Crystal  Case  Functional  Remark  ΔE of dissociation at 0 K [eV]
gas-phase dissociation CHF=CH⁻ → CHF + CH⁻  parent molecule: 2-fluorovinyl radical  ωB97M-V//ωB97X-D3(BJ)  not checked against measurements  6.65
reaction OsO2F2⁺(g) → OsOF2(g) + O⁺(g)  -  ωB97M-V//ωB97X-D3(BJ)  not checked against measurements  7.61
gas-phase dissociation NMe2Pr⁺ → CH3NCH2CH2CH3⁺ (rearranged) + CH3  parent molecule: N,N-dimethylpropylamine  ωB97M-V//ωB97X-D3(BJ)  not checked against measurements  0.80
gas-phase dissociation BCl2(dmae)⁺ → BCl(dmae)⁺ + Cl  dmae: 2-dimethylaminoethoxo  ωB97M-V//ωB97X-D3(BJ)  not checked against measurements  0.19
loss of F⁻ from gaseous SF4⁻ to give SF3  -  ωB97M-V//ωB97X-D3(BJ)  not checked against measurements  2.22
gas-phase decomposition of the GaH2(OH)⁻ anion to OH⁻ and neutral GaH2  -  ωB97M-V//ωB97X-D3(BJ)  not checked against measurements  2.96
the gas-phase dissociation tBuBr⁻ (in loosely held pieces) → CH3CBrCH3⁻ + CH3  parent molecule: tert-butyl bromide  ωB97M-V//ωB97X-D3(BJ)  not checked against measurements  3.63
the gas-phase dissociation TaCl2(OMe)⁻ → TaCl(OMe)⁻ + Cl  -  ωB97M-V//ωB97X-D3(BJ)  not checked against measurements; a ground state's spin is unsure  4.62
gas-phase dissociation GeCl(OEt)⁻ → GeCl + OEt⁻  -  ωB97M-V//ωB97X-D3(BJ)  not checked against measurements  3.09
VOBr⁺ → VO⁺ + Br (gas phase)  -  ωB97M-V//ωB97X-D3(BJ)  not checked against measurements  2.19
gas-phase Br atom loss from OsBr⁺ to form Os⁺  -  ωB97M-V//ωB97X-D3(BJ)  not checked against measurements; includes a large, rough spin-orbit shift  2.96
unimolecular decomposition InCl(NH2)2⁻ → Cl + In(NH2)2⁻ in vacuum  -  ωB97M-V//ωB97X-D3(BJ)  not checked against measurements  3.37
gas-phase dissociation Ge(OH)(Me-amd)⁺ → Ge(Me-amd)⁺ + OH  Me-amd: N,N'-dimethylacetamidinato  ωB97M-V//ωB97X-D3(BJ)  not checked against measurements  2.22
gas-phase dissociation InMe2(Me-amd)⁻ (rearranged) → InMe(Me-amd)⁻ + CH3  Me-amd: N,N'-dimethylacetamidinato  ωB97M-V//ωB97X-D3(BJ)  not checked against measurements; the ion is at best metastable  1.24
the gas-phase dissociation Si(tBu)F2⁺ → SiF2⁺ + tBu  -  ωB97M-V//ωB97X-D3(BJ)  not checked against measurements  4.85
gas-phase dissociation ZnMe(NSi2H6)⁺ → ZnMe⁺ + NSi2H6  -  ωB97M-V//ωB97X-D3(BJ)  not checked against measurements  2.61